Substitutional Cr on the Al site (Cr_Al) in wurtzite AlN (charge +1, spin 1, about C3v symmetry, nucleus: Al with 4 N at 1.88 to 1.92 Å, 4.95 Å from the atom with the most spin) was studied in PBEsol on HSE06 geometries (remark: the isotropic part lacks core polarization), where its ²⁷Al Fermi contact coupling A_iso equals 0.20 MHz and its axial part b of the aluminum-27 hyperfine interaction (A∥ = A_iso + 2b) equals 0.15 MHz.

Within r2SCAN on HSE06 geometries, the N–vacancy complex (N_O–V_O) in theta-Al2O3 [C2/m, monoclinic] (charge 0, spin 1/2, on the O site with 3 Al at a mean 1.83 Å and the O site with 4 Al at a mean 1.93 Å, about Cs symmetry, nucleus: Al with 3 O at 1.75 to 1.78 Å, with the most spin) (remark: this charge is never the stable one; the isotropic part lacks core polarization) is found to have a ²⁷Al Fermi contact coupling A_iso of 607 MHz and an axial part b of the aluminum-27 hyperfine interaction (A∥ = A_iso + 2b) of 32.7 MHz.